First-principles data

crystal  system  theory  remark  result
α-cristobalite SiO2(101) with 4.9 Si-CH3 per nm²  etch step (*O)3Si(CH3) + HF(g) → (*O)3SiF + CH4(g) (HF replacing CH3), 1.63 nm² cell  ωB97M-V//r2SCAN+rVV10 with a CCSD(T) cluster correction  r2SCAN+rVV10 missed its lab check on barriers  energy barrier from the adsorbed state 2.20 eV; relative energy of the transition state, with the separated reactants as zero 1.81 eV; activation energy of the reverse reaction, measured from the adsorbed products 3.52 eV
(2×1)-reconstructed Si0.5Ge0.5(100) surface with each dimer atom capped by a single hydrogen atom  reaction Si-H* + GaMe3 → Si-GaMe2* + CH4 (ligand exchange on a hydrogen-ended surface), 1.22 nm² cell  rev-vdW-DF2//r2SCAN+rVV10  not checked against measurements; one random arrangement of the alloy  energy barrier measured from the adsorbed state 1.02 eV; ΔE‡ measured from the infinitely separated reactants 0.59 eV; reverse reaction barrier relative to the adsorbed product state 1.68 eV; effective energy barrier including the desorption step (largest climb from any state to any later state) 1.02 eV
Si(100)-(2×1), with one Br on each dimer atom  etch step (*Si)2(*SiBr)SiBr + H2O(g) → (*Si)2SiBr(OH) + *SiHBr (H2O breaking the Si-Si dimer bond), 1.18 nm² cell  rev-vdW-DF2//r2SCAN+rVV10  r2SCAN+rVV10 missed its lab check on barriers  activation energy Ea with respect to the adsorbed reactant state 1.65 eV; transition-state energy minus the sum of the isolated reactant energies 1.49 eV; back-reaction barrier 1.29 eV
W(110) with 0.9×10¹⁴ O/cm² on its terrace  etch step *W + *O → WO(g) (the W is an adatom, and takes O from the terrace), 1.13 nm² cell  rev-vdW-DF2//r2SCAN+rVV10  not checked against measurements; a higher saddle may lie on the way  activation barrier 1.30 eV; activation energy of the reverse reaction, measured from the adsorbed products 0.53 eV
chlorine-passivated Ge(100)-2×1 surface with one chlorine atom on each dimer atom  etch step (*Ge)2(*GeCl)GeCl + NH3(g) → (*Ge)2(*GeCl)Ge(NH2) + HCl(g) (NH3 replacing Cl), 1.28 nm² cell  rev-vdW-DF2//r2SCAN+rVV10  r2SCAN+rVV10 missed its lab check on barriers; the saddle may be that of another motion  activation energy Ea with respect to the adsorbed reactant state 0.91 eV; transition-state energy minus the sum of the isolated reactant energies 0.45 eV; reverse activation energy from an intermediate 0.09 eV; overall Ea (max. rise from any state to a later one, incl. desorption) 1.05 eV
amorphous HfO2 with 6.7 OH groups per square nanometer  reaction O-HfCl3* + H2O → O-HfCl2(OH)* + HCl (co-reactant's ligand exchange; following O-H* + HfCl4 → O-HfCl3* + HCl; the grafted Hf is bonded to one O and one OH of the surface), 1.19 nm² cell  r2SCAN+rVV10  this method missed its lab check on barriers; one patch of a glass that a learned potential made; the barrier may be largely the molecule's release from another site  energy barrier measured from the adsorbed state 0.95 eV; ΔE‡ measured from the infinitely separated reactants 0.02 eV; reverse activation energy from an intermediate 0.18 eV; effective energy barrier including the desorption step (largest climb from any state to any later state) 1.35 eV
NH2/NH-terminated amorphous Si3N4 (4.3 NH2/nm², 4.3 NH/nm²)  reaction N-H* + SiH(NMe2)3 → N-Si(NMe2)3* + H2 (SiH(NMe2)3 = tris(dimethylamino)silane), 1.16 nm² cell  optB88-vdW//r2SCAN+rVV10  r2SCAN+rVV10 missed its lab check on barriers; its edge-sharing tetrahedra may be unusually reactive; one patch of a glass that a learned potential made; the adsorbed and transition states count from slightly different forms of the surface; the slab has a lower form  reaction barrier from the adsorbed state 1.95 eV
amorphous Al2O3 surface bearing 7.2 OH groups per nm²  reaction CoCp(CO)2 → Co(CO)2* + C5H5* (CoCp(CO)2 = dicarbonyl(cyclopentadienyl)cobalt), 1.11 nm² cell  r2SCAN+rVV10  this method missed its lab check on barriers; a higher saddle may lie on the way; includes a surface proton's move; one patch of a glass that a learned potential made; other bonds change too; the saddle covers only part of the step; the slab has a lower form  reaction barrier from the adsorbed state 2.23 eV
amorphous TiO2 surface bearing 4.1 OH groups per nm²  reaction O-H* + MoO2Br2 → O-MoO2Br* + HBr, 1.46 nm² cell  HSE06-D3(BJ)//r2SCAN+rVV10  r2SCAN+rVV10 missed its lab check on barriers; a higher saddle may lie on the way; a lower path may exist; one patch of a glass that a learned potential made  reaction barrier from the adsorbed state 0.25 eV; transition-state level, with the zero of energy at the separated reactants -1.07 eV
otherwise hydrogen-terminated 4H-SiC(0001) surface with steps one bilayer high  reaction C3H8(g) → CH(CH3)2* + H* (dissociative adsorption) at two neighbouring atoms of a step's edge (bare C and bare C), 2.62 nm² cell  RPBE//r2SCAN+rVV10  r2SCAN+rVV10 missed its lab check on barriers; a spin crossing wasn't calculated  energy barrier measured from the adsorbed state 0.88 eV; ΔE‡ measured from the infinitely separated reactants 1.03 eV; reverse barrier height Eb,rev 2.10 eV; overall barrier height, largest energy difference between any state and a later, higher one 1.03 eV